HSE06@PBE run on thenardite (anhydrous sodium sulfate) (space group Fddd), (001) surface plane, film thickness 15.6 Å finished: electron affinity = 1.88 eV